Calculated properties

crystal	symmetry	system	method	result
monoclinic CuKO12U2V2	Pc, #7	-	DFT-r2SCAN	computed least direct gap 0.95 eV
monoclinic Cr7GeHfN32Zn23	Cm, #8	-	DFT-r2SCAN	magnetic moment 0.0 μB per atom
Cu4Si5O12	P-421c	no spin	DFT-HSE06	computed band gap 3.7 eV
tetragonal AuHgPd2	P4/mmm, #123	-	DFT-r2SCAN	formation energy -0.2 eV per atom